Formula  Symmetry  Theory  Remark  Second-order elastic constant C44 [GPa]  Poisson's ratio (Hill)  Empirically estimated Vickers hardness [GPa]  Polycrystalline P-wave velocity [km s⁻¹]  Polycrystalline shear wave velocity [km s⁻¹]  θD from elastic constants [K]
B₅AlAs₂Sb₄  #156  MACE-MPA-0 (machine-learned potential)  doubtful: the cell is unstable against strain in DFT  35.53  0.330  6.019  5.374  2.708  343.2